First-principles data

Formula	Case	Method	Remark	Fermi energy, from the orthorhombic Hf0.5Zr0.5O2 VBM, at which charge states +1 and 0 are equally stable [eV]
O vacancy with added H near the interface of orthorhombic Hf0.5Zr0.5O2(100) on amorphous SiO2	orthorhombic Hf0.5Zr0.5O2 side, distance to interface 1 = 0.3 Å	r2SCAN meta-GGA	one site in one model; a metastable level in HSE06; the same calculation in HSE06 missed its lab check	4.21